DFT results

crystal & space group & method & small-sphere absorption in water over the 400–700 nm range [μm²/μm³] & small-sphere absorption in water over the 700–1350 nm range [μm²/μm³] \\
\hline
YSc5Au6 & Immm & DFT-r2SCAN & 26 & 8.6 \\
CoFe3 & Cmcm, No. 63 & DFT-r2SCAN & 14 & 5.7 \\
CaRh3SiSn & P-6m2, No. 187 & DFT-r2SCAN & 24 & 3.9 \\
Ca2Ga3Pd2 & C2/m, No. 12 & DFT-r2SCAN & 23 & 6.5 \\
Ge3La2Ni4Sb & P-4m2, No. 115 & DFT-r2SCAN & 18 & 8.1 \\
La4P9Rh8 & Cmcm, No. 63 & DFT-r2SCAN & 14 & 5.0 \\
LiO8 & R-3m, No. 166 & DFT-r2SCAN & 7.5 & 18 \\
O5Pu2Se2Ti2 & I4/mmm, No. 139 & DFT-r2SCAN & 6.1 & 7.4 \\
CaAu3Ge2 & C2/m & DFT-r2SCAN & 16 & 4.7 \\
YIrGe & P4/nmm & DFT-r2SCAN & 13 & 5.9 \\
GeMg2Rh3 & Cmmm, No. 65 & DFT-r2SCAN & 18 & 5.8 \\
Ag2RuSc8 & C2/m, No. 12 & DFT-r2SCAN & 17 & 5.6 \\